Computed values

r2SCAN meta-GGA gives Zn3SeS2 (space group Cc, monoclinic) an rms vibrational amplitude of zinc along a single axis at T = 298 K of 0.106 angstrom, an rms vibrational amplitude of selenium along a single axis at T = 298 K of 0.092 angstrom and an rms vibrational amplitude of sulfur along a single axis at T = 298 K of 0.092 angstrom.
r2SCAN meta-GGA gives neodymium orthotantalate (space group P2/c, monoclinic) an rms vibrational amplitude of neodymium along a single axis at T = 298 K of 0.062 angstrom, an rms vibrational amplitude of tantalum along a single axis at T = 298 K of 0.057 angstrom and an rms vibrational amplitude of oxygen along a single axis at T = 298 K of 0.079 angstrom.
r2SCAN meta-GGA gives Ba2LaF6 (space group Immm, orthorhombic) an rms vibrational amplitude of barium along a single axis at T = 298 K of 0.091 angstrom, an rms vibrational amplitude of lanthanum along a single axis at T = 298 K of 0.089 angstrom and an rms vibrational amplitude of fluorine along a single axis at T = 298 K of 0.115 angstrom.
r2SCAN meta-GGA gives DyAg2In (space group Fm-3m) an rms vibrational amplitude of dysprosium along a single axis at T = 298 K of 0.102 angstrom, an rms vibrational amplitude of silver along a single axis at T = 298 K of 0.128 angstrom and an rms vibrational amplitude of indium along a single axis at T = 298 K of 0.099 angstrom.
r2SCAN meta-GGA predicts that marcasite-type ruthenium diantimonide has an rms vibrational amplitude of ruthenium along a single axis at T = 298 K of 0.058 angstrom and an rms vibrational amplitude of antimony along a single axis at T = 298 K of 0.065 angstrom.
r2SCAN+U gives Sr4CoMn2O9 (space group P1) an rms vibrational amplitude of strontium along a single axis at T = 298 K of 0.080 angstrom, an rms vibrational amplitude of cobalt along a single axis at T = 298 K of 0.105 angstrom, an rms vibrational amplitude of manganese along a single axis at T = 298 K of 0.061 angstrom and an rms vibrational amplitude of oxygen along a single axis at T = 298 K of 0.089 angstrom.
r2SCAN+rVV10 gives Ag6TaVS8 (space group P-4m2, tetragonal) an rms vibrational amplitude of silver along a single axis at T = 298 K of 0.194 angstrom, an rms vibrational amplitude of tantalum along a single axis at T = 298 K of 0.113 angstrom, an rms vibrational amplitude of vanadium along a single axis at T = 298 K of 0.114 angstrom and an rms vibrational amplitude of sulfur along a single axis at T = 298 K of 0.150 angstrom.
r2SCAN+rVV10 gives orthorhombic silicon monophosphide an rms vibrational amplitude of silicon along a single axis at T = 298 K of 0.094 angstrom and an rms vibrational amplitude of phosphorus along a single axis at T = 298 K of 0.097 angstrom.
r2SCAN meta-GGA gives AgB2O4 (space group I-42d, tetragonal) an rms vibrational amplitude of silver along a single axis at T = 298 K of 0.072 angstrom, an rms vibrational amplitude of boron along a single axis at T = 298 K of 0.062 angstrom and an rms vibrational amplitude of oxygen along a single axis at T = 298 K of 0.068 angstrom.
r2SCAN+rVV10 predicts that CoInTiS3 (space group P21/m) has an rms vibrational amplitude of cobalt along a single axis at T = 298 K of 0.109 angstrom, an rms vibrational amplitude of indium along a single axis at T = 298 K of 0.184 angstrom, an rms vibrational amplitude of titanium along a single axis at T = 298 K of 0.097 angstrom and an rms vibrational amplitude of sulfur along a single axis at T = 298 K of 0.104 angstrom.
r2SCAN meta-GGA predicts that RbCu3S2 (space group C2/m, monoclinic) has an rms vibrational amplitude of rubidium along a single axis at T = 298 K of 0.130 angstrom, an rms vibrational amplitude of copper along a single axis at T = 298 K of 0.144 angstrom and an rms vibrational amplitude of sulfur along a single axis at T = 298 K of 0.114 angstrom.
r2SCAN meta-GGA gives Cs4K2CuSi2O8 (space group P42/mnm, tetragonal) an rms vibrational amplitude of cesium along a single axis at T = 298 K of 0.140 angstrom, an rms vibrational amplitude of potassium along a single axis at T = 298 K of 0.129 angstrom, an rms vibrational amplitude of copper along a single axis at T = 298 K of 0.110 angstrom, an rms vibrational amplitude of silicon along a single axis at T = 298 K of 0.100 angstrom and an rms vibrational amplitude of oxygen along a single axis at T = 298 K of 0.130 angstrom.
r2SCAN meta-GGA gives TlPdF3 (space group Pm-3m, cubic) an rms vibrational amplitude of thallium along a single axis at T = 298 K of 0.167 angstrom, an rms vibrational amplitude of palladium along a single axis at T = 298 K of 0.081 angstrom and an rms vibrational amplitude of fluorine along a single axis at T = 298 K of 0.166 angstrom.
r2SCAN meta-GGA predicts that AgMgRhF6 (space group P-31c, trigonal) has an rms vibrational amplitude of silver along a single axis at T = 298 K of 0.121 angstrom, an rms vibrational amplitude of magnesium along a single axis at T = 298 K of 0.111 angstrom, an rms vibrational amplitude of rhodium along a single axis at T = 298 K of 0.099 angstrom and an rms vibrational amplitude of fluorine along a single axis at T = 298 K of 0.131 angstrom.
r2SCAN meta-GGA gives alpha-dizirconium oxide phosphate an rms vibrational amplitude of zirconium along a single axis at T = 298 K of 0.065 angstrom, an rms vibrational amplitude of phosphorus along a single axis at T = 298 K of 0.068 angstrom and an rms vibrational amplitude of oxygen along a single axis at T = 298 K of 0.096 angstrom.
r2SCAN+rVV10 gives PtGeSe4 (space group C2/m, monoclinic) an rms vibrational amplitude of platinum along a single axis at T = 298 K of 0.072 angstrom, an rms vibrational amplitude of germanium along a single axis at T = 298 K of 0.090 angstrom and an rms vibrational amplitude of selenium along a single axis at T = 298 K of 0.086 angstrom.
r2SCAN meta-GGA gives KCu4S3 (space group P4/mmm, tetragonal) an rms vibrational amplitude of potassium along a single axis at T = 298 K of 0.141 angstrom, an rms vibrational amplitude of copper along a single axis at T = 298 K of 0.150 angstrom and an rms vibrational amplitude of sulfur along a single axis at T = 298 K of 0.109 angstrom.
r2SCAN meta-GGA gives Ba4O3F2 (space group C2/m) an rms vibrational amplitude of barium along a single axis at T = 298 K of 0.107 angstrom, an rms vibrational amplitude of oxygen along a single axis at T = 298 K of 0.117 angstrom and an rms vibrational amplitude of fluorine along a single axis at T = 298 K of 0.127 angstrom.
r2SCAN+U gives MgCr2O4 (space group Fd-3m) an rms vibrational amplitude of magnesium along a single axis at T = 298 K of 0.068 angstrom, an rms vibrational amplitude of chromium along a single axis at T = 298 K of 0.057 angstrom and an rms vibrational amplitude of oxygen along a single axis at T = 298 K of 0.067 angstrom.
r2SCAN+U gives Cu2NiF5 (space group Cmcm, orthorhombic) an rms vibrational amplitude of copper along a single axis at T = 298 K of 0.120 angstrom, an rms vibrational amplitude of nickel along a single axis at T = 298 K of 0.102 angstrom and an rms vibrational amplitude of fluorine along a single axis at T = 298 K of 0.137 angstrom.
r2SCAN meta-GGA predicts that cuspidine (Ca4Si2O7F2) has an rms vibrational amplitude of calcium along a single axis at T = 298 K of 0.084 angstrom, an rms vibrational amplitude of silicon along a single axis at T = 298 K of 0.069 angstrom, an rms vibrational amplitude of oxygen along a single axis at T = 298 K of 0.102 angstrom and an rms vibrational amplitude of fluorine along a single axis at T = 298 K of 0.096 angstrom.
r2SCAN+rVV10 gives Ca5Bi3F (space group I4/mcm) an rms vibrational amplitude of calcium along a single axis at T = 298 K of 0.118 angstrom, an rms vibrational amplitude of bismuth along a single axis at T = 298 K of 0.103 angstrom and an rms vibrational amplitude of fluorine along a single axis at T = 298 K of 0.108 angstrom.
r2SCAN+rVV10 gives IrSbSe4 (space group C2/m, monoclinic) an rms vibrational amplitude of iridium along a single axis at T = 298 K of 0.074 angstrom, an rms vibrational amplitude of antimony along a single axis at T = 298 K of 0.088 angstrom and an rms vibrational amplitude of selenium along a single axis at T = 298 K of 0.087 angstrom.
r2SCAN meta-GGA gives SrAu2Ga2 (space group P4/nmm, tetragonal) an rms vibrational amplitude of strontium along a single axis at T = 298 K of 0.106 angstrom, an rms vibrational amplitude of gold along a single axis at T = 298 K of 0.124 angstrom and an rms vibrational amplitude of gallium along a single axis at T = 298 K of 0.120 angstrom.
r2SCAN meta-GGA gives ZnCrN2 (space group Pna21, orthorhombic) an rms vibrational amplitude of zinc along a single axis at T = 298 K of 0.078 angstrom, an rms vibrational amplitude of chromium along a single axis at T = 298 K of 0.064 angstrom and an rms vibrational amplitude of nitrogen along a single axis at T = 298 K of 0.073 angstrom.
r2SCAN meta-GGA predicts that Tl2Ti(IO3)6 (space group R-3, rhombohedral) has an rms vibrational amplitude of thallium along a single axis at T = 298 K of 0.158 angstrom, an rms vibrational amplitude of titanium along a single axis at T = 298 K of 0.105 angstrom, an rms vibrational amplitude of iodine along a single axis at T = 298 K of 0.103 angstrom and an rms vibrational amplitude of oxygen along a single axis at T = 298 K of 0.135 angstrom.
r2SCAN meta-GGA predicts that Lu6UO12 (space group R-3) has an rms vibrational amplitude of lutetium along a single axis at T = 298 K of 0.067 angstrom, an rms vibrational amplitude of uranium along a single axis at T = 298 K of 0.054 angstrom and an rms vibrational amplitude of oxygen along a single axis at T = 298 K of 0.083 angstrom.
r2SCAN meta-GGA gives delafossite CuInO2 (space group R-3m) an rms vibrational amplitude of copper along a single axis at T = 298 K of 0.113 angstrom, an rms vibrational amplitude of indium along a single axis at T = 298 K of 0.075 angstrom and an rms vibrational amplitude of oxygen along a single axis at T = 298 K of 0.081 angstrom.
r2SCAN meta-GGA gives BaCaP4O12 (space group P21/c) an rms vibrational amplitude of barium along a single axis at T = 298 K of 0.100 angstrom, an rms vibrational amplitude of calcium along a single axis at T = 298 K of 0.095 angstrom, an rms vibrational amplitude of phosphorus along a single axis at T = 298 K of 0.089 angstrom and an rms vibrational amplitude of oxygen along a single axis at T = 298 K of 0.118 angstrom.
r2SCAN+rVV10 gives ordered Mg0.5Zn0.5Se (space group P3m1, trigonal) an rms vibrational amplitude of magnesium along a single axis at T = 298 K of 0.122 angstrom, an rms vibrational amplitude of zinc along a single axis at T = 298 K of 0.120 angstrom and an rms vibrational amplitude of selenium along a single axis at T = 298 K of 0.108 angstrom.
r2SCAN meta-GGA gives AgPd2(PO4)2 (space group Fddd, orthorhombic) an rms vibrational amplitude of silver along a single axis at T = 298 K of 0.090 angstrom, an rms vibrational amplitude of palladium along a single axis at T = 298 K of 0.074 angstrom, an rms vibrational amplitude of phosphorus along a single axis at T = 298 K of 0.069 angstrom and an rms vibrational amplitude of oxygen along a single axis at T = 298 K of 0.095 angstrom.
r2SCAN+rVV10 predicts that CaAl4Te7 (space group Pmn21, orthorhombic) has an rms vibrational amplitude of calcium along a single axis at T = 298 K of 0.157 angstrom, an rms vibrational amplitude of aluminum along a single axis at T = 298 K of 0.122 angstrom and an rms vibrational amplitude of tellurium along a single axis at T = 298 K of 0.126 angstrom.